formula & space group & case & method & ΔH$_{f}$ [eV atom⁻¹] \\
\hline
SnTiSe$_{4}$ & C2/m & ultrathin sheet, 1 layer & rVV10 & -0.54 \\
Ta2Nb9 & C2/m & - & PET-OMat-S (machine-learned potential) & 0.00 \\